Calculated properties

Calculations on Sc4AsPSe2 [P2/m, no. 10] with r2SCAN yield a mean Bader basin volume V_Bader of Sc of 11.1 Å³, a mean Bader basin volume V_Bader of As of 29.2 Å³, a mean Bader basin volume V_Bader of P of 27.9 Å³ and a mean Bader basin volume V_Bader of Se of 29.5 Å³.